Simulation summary

Crystal; System; Theory; Remark; Result
bare ZnO(10-10) in the wurtzite structure; ordered monolayer of the sulfonic acid C8H18O3S (R-SO3H → RSO3* + H*, R = octyl, H* on a surface anion), 3.98 molecules per nm², 2 per cell; rev-vdW-DF2; "this kind of calculation missed its lab check; such changes were mostly too negative"; work function change upon coating (vacuum level shift, no band bending) -0.11 eV
bare RuO2(110) surface; ordered monolayer of the sulfonic acid C4H10O3S (R-SO3H → RSO3* + H*, R = butyl, H* on a surface anion), 3.4 molecules per nm², 2 per cell; BEEF-vdW on rev-vdW-DF2 geometries; "this kind of calculation missed its lab check; r2SCAN+rVV10's magnetism here may be an artefact; such changes were mostly too negative; without spin, though the layer may be magnetic"; work function difference (coated minus uncoated) 0.15 eV
bare Rh(111) surface; ordered monolayer of the carboxylic acid C13H10O2 (R-COOH → RCOO* + ½ H2, R = biphenyl-4-yl), 4.6 molecules per nm², 2 per cell; r2SCAN+rVV10 on rev-vdW-DF2 geometries; "this kind of calculation missed its lab check; such changes were mostly too negative"; work function difference (coated minus uncoated) -1.90 eV
clean TiO2 anatase (101); ordered monolayer of the phosphonic acid C11H26NO3P (R-PO(OH)2 → RPO3H* + H*, R = 11-aminoundecyl, H* on a surface anion), 3.45 molecules per nm², 2 per cell; rev-vdW-DF2; "this kind of calculation missed its lab check; such changes were mostly too negative"; work function change upon coating (vacuum level shift, no band bending) -1.26 eV